Compound	Space group	Functional	Formation energy [eV/atom]	expt.
Ho2S3	R-3c	r2SCAN+rVV10	-2.40	-
BGaH6	Cmcm	r2SCAN+D4	0.06	-
LaCoNi4	P6/mmm	DFT (r2SCAN)	-0.16	LaCoNi4 (CaCu5 type, P6/mmm): formation enthalpy = -147.3 kJ/mol (298 K)
O3ScTi	Cc	r2SCAN+U	-3.52	-
Mn3AsS2	Immm	DFT (r2SCAN)	-0.78	-
Cs7F11Fe2	Cmmm	r2SCAN+U	-2.78	-
FeO6Pb2Ta	C2	r2SCAN+U	-1.95	-
cotunnite-type O2U	-	DFT (r2SCAN)	-3.54	O2U (uraninite, Fm-3m): formation enthalpy = -1085 kJ/mol (298.15 K, combustion calorimetry)
DyI3	P63/mcm	rev-vdW-DF2	-1.36	DyI3 (R-3): formation enthalpy = -607 kJ/mol (298 K)
LiMgAs	F-43m	DFT (PBE)	-0.75	-
AlCo4Sc3	P4/mmm	DFT (r2SCAN)	-0.32	-
Al4Co8Fe3Ti	Pm-3m	DFT (r2SCAN)	-0.43	-